Computed values

interstitial H near the interface of amorphous Al2O3 on monolayer WSe2, 0.4 Å into the monolayer WSe2 from interface 2, bonded to 1 O at charge +1, bonded to 1 Al at charge -1 by HSE06+D3(BJ) (remark: one site in one model; its depth differs with its charge) → total spin moment in charge state +1 0.00 μ_B, length of the shortest bond formed by the H atom, with O, charge state +1 0.975 Å, net atomic charge on the H atom from IAO population analysis, charge state +1 0.40 e
tetragonal (P42/nmc) Hf0.5Zr0.5O2 with Ca on 6.25% of the cation sites and compensating vacancies on 3.12% of the O sites, clamped to the polar phase's (001) plane at +2% biaxial strain, in its own lowest orientation, one quasi-random Hf15Zr15Ca2O62 cell by r2SCAN (remark: the same calculation in r2SCAN+rVV10 missed its lab check; the tetragonal cell is distorted, and is tetragonal only on average) → total energy difference with respect to the Pca2_1 ferroelectric film -0.6 meV per formula unit
zinc oxide (ZnO), Al substitutional on Zn next to a Li substitutional on Zn, charge 0, Cs symmetry, local vibrational mode: the 6th highest of 10, in a phonon gap by r2SCAN (remark: its lab check passed, but had no case like this) → harmonic isotope shift for ⁷Li → ⁶Li substitution at the defect Li site 3.1 1/cm, harmonic wavenumber shift Δν for ¹⁸O-for-¹⁶O substitution at one oxygen atom 1.94 Å from the defect's lithium -3.6 1/cm
wurtzite AlN (P63mc), Ta on Al's site, charge +1, 1 unpaired electron by PBEsol (remark: from a small supercell, whose images affect the defect strongly; the force constants are rough; sensitive to a small gap between the defect's levels) → on-site force constant of Ta along the softest direction 20.9 eV/Å², Ta self-force constant in the principal direction of intermediate stiffness 23.3 eV/Å², on-site force constant of Ta along the stiffest direction 31.0 eV/Å²
a free-standing (010) film of 3 cation layers cut from polar orthorhombic (Pca21) HfO2, polar axis c, bare by r²SCAN+rVV10 (remark: not checked against measurements; it may have no barrier to the lower form; only metastable) → longitudinal surface stress along the 5.04 Å edge of the surface cell (negative if compressive) -0.78 N/m, τ_⊥ (surface stress normal to the 5.04 Å cell edge, tension positive) -0.94 N/m, shear surface stress along the 5.04 Å cell edge (absolute value) 0.44 N/m
amorphous Ga-Zn oxide (Ga:Zn = 5:1), Zn atom (bonded to 4 O at 1.91 to 2.03 Å), defect-free, quenched sample 3 by r²SCAN with semicore states (remark: such values missed their lab check; a learned potential made the glass) → ⁶⁷Zn quadrupole coupling C_Q (eQV_zz/h) -17.4 MHz
splitting of surface-bound H2O2 into 2 surface-bound OH fragments on the (111) face of iridium already carrying 2.9 CH2CHCH2 per square nanometer, slab cell with a surface area of 1.03 nm² by harmonic transition-state theory on RPBE//rev-vdW-DF2 → log10 of the forward rate constant in s⁻¹ at 200 °C 8.9, log10 of the forward rate constant in s⁻¹ at 300 °C 9.5, log10 of the forward rate constant in s⁻¹ at 400 °C 10.0, log10(k_rev/s⁻¹) at 300 °C, per site at unit coverages -7.9
bare GaAs (110) substrate, C atom (bonded to 3 F and C; C-F 1.33 to 1.36 Å, C-C 1.53 Å) of intact adsorbed hexafluoroacetylacetone (enol), adsorption density 0.74 nm⁻² by PBEsol ΔSCF on r²SCAN+rVV10 geometries (remark: its lab check passed, but had no case like this; less sure, as electrons probably drifted into a level that the hole pulls down) → C 1s BE (vs. E_vac of the adsorbate-free surface, one-point calibration to experiment) 296.52 eV
silicon (Si), Ti interstitial, charge 0, spin 1, about C3v symmetry, nucleus: Si with 4 Si at 2.35 to 2.42 Å and 1 Ti at 2.75 Å, 2.75 Å from the atom with the most spin, mean of 3 alike by HSE06 (remark: the ground state is unsure) → atomic spin population (Voronoi partitioning) 0.090 electrons, net s-electron spin within the atom's projector augmented-wave sphere 0.001 electrons, N_p↑ − N_p↓ in the atom's PAW sphere 0.027 electrons, atomic d spin population ρ_d (PAW sphere) 0.001 electrons
ordered Hf0.5Zr0.5O2 (Pc), Pt substitutional on Hf, polar orthorhombic phase, Hf and Zr in alternate (001) planes, charge +1, spin 1/2, about C1 symmetry, nucleus: Hf with 7 O at 2.01 to 2.43 Å, 2.43 Å from the atom with the most spin by HSE06 (remark: hardly checked against measurements for such a metal; the isotropic part lacks core polarization) → ¹⁷⁷Hf principal hyperfine coupling constant (smallest in magnitude) -5.06 MHz, ¹⁷⁷Hf principal hyperfine coupling constant (middle by magnitude) -5.40 MHz, largest-magnitude principal value of the ¹⁷⁷Hf hyperfine tensor -6.02 MHz
anatase-phase TiO2 (space group I41/amd) with 3.12% of the Ti atoms replaced by Ta (9.1×10²⁰ cm⁻³), periodic charge-neutral doping, pristine r2SCAN lattice constants, SOC not included by r2SCAN (remark: the same calculation in HSE06 missed its lab check) → ε_F − ε_v 2.934 eV, electron Drude effective mass 0.879 m0, unscreened plasma frequency 1.20 eV
purple plague (AuAl2) (Fm-3m), vacancy-mediated Co diffusion, substitutional on the Al site, paired with V_Al by PBEsol on r²SCAN geometries → μ(Co) at the transition state 0 μ_B